First-principles data

When YOI on TiNBr is calculated with r2SCAN+rVV10 with HSE06 band edges, the conduction band discontinuity ΔE_c (positive if higher in YOI) is 2.97 eV. We ran r2SCAN+rVV10 on MgCl2 on MoSi2N4 and found that its interlayer binding energy is 13.7 meV/Å², its interface spacing is 3.32 Å and its interface dipole Δ is -0.00395 eV. We ran DFT-r2SCAN on amorphous ZrO2 covered by PbTa (remark: a learned potential made the glass; this method failed a lab check: effective work function on HfO₂) and found that its eWF is 4.13 eV. We ran r2SCAN+rVV10 on RuAl(110) on HfN(001) (rock salt structure) and found that its W_sep is 3.39 J/m2, its metal–substrate work of adhesion W_a (not exceeding 2σ_metal) is 3.39 J/m2, its equilibrium contact angle is 75.3 deg and its equilibrium interface separation d_eq is 2.40 Å.